{"compound": "GaP(110) covered by InTe(111)", "method": "r2SCAN+rVV10", "shortest distance across [Å]": 2.57, "interface dipole [eV]": -0.52}